Simulation summary

formula, case, theory, remark, result
gaseous Zr(NMe2)2, name: bis(dimethylamido)zirconium, PBE0-D3(BJ)//ωB97X-D3(BJ), not checked against measurements, anion vertical electron detachment energy (VEDE) 0.38 eV
gaseous ZnMe2(NCMe), name: (acetonitrile)dimethylzinc, r2SCAN-D4//ωB97X-D3(BJ), not checked against measurements; the ion is at best metastable, anion vertical electron detachment energy (VEDE) 1.47 eV
gaseous (SiCl3)2O, name: hexachlorodisiloxane, r2SCAN-D4//ωB97X-D3(BJ), not checked against measurements, anion vertical electron detachment energy (VEDE) 3.11 eV
gaseous TaO(NH2)3, name: triamidooxotantalum, B2GP-PLYP-D3(BJ)//ωB97X-D3(BJ), not checked against measurements; the ion is at best metastable, anion vertical electron detachment energy (VEDE) 0.64 eV
gaseous HfF2(OH)2, name: difluorodihydroxohafnium, ωB97M-V//ωB97X-D3(BJ), not checked against measurements; the ion is at best metastable, anion vertical electron detachment energy (VEDE) 1.55 eV
gaseous CMe2, name: dimethylcarbon, PBE0-D3(BJ)//ωB97X-D3(BJ), not checked against measurements, anion vertical electron detachment energy (VEDE) 0.41 eV
gaseous MnCl(CO)3, name: tricarbonylchloromanganese, B2GP-PLYP-D3(BJ)//ωB97X-D3(BJ), not checked against measurements; the double hybrid and the other functionals disagree; spin-contaminated, anion vertical electron detachment energy (VEDE) 1.59 eV
gaseous BH2(OH2), name: aquadihydridoboron, PBE0-D3(BJ)//ωB97X-D3(BJ), not checked against measurements, VDE of the anion (dissociated into weakly bound fragments) 2.48 eV
gaseous ZnEt2(NHMe2), name: (dimethylamine)diethylzinc, r2SCAN-D4//ωB97X-D3(BJ), not checked against measurements; the ion is at best metastable, VDE of the anion (dissociated into weakly bound fragments) 0.38 eV
gaseous Ti(OH), name: hydroxotitanium, B2GP-PLYP-D3(BJ)//ωB97X-D3(BJ), not checked against measurements, anion vertical electron detachment energy (VEDE) 0.78 eV
gaseous HC3N, name: cyanoacetylene, CCSD(T)//ωB97X-D3(BJ), not checked against measurements, anion vertical electron detachment energy (VEDE) 0.91 eV
gaseous FeCl2(CO)3, name: tricarbonyldichloroiron, r2SCAN-D4//ωB97X-D3(BJ), not checked against measurements, anion vertical electron detachment energy (VEDE) 3.61 eV